Task: estimate the r²SCAN result for MgNiGe (space group P4/nmm).
Answer: enthalpy of formation -0.33 eV per atom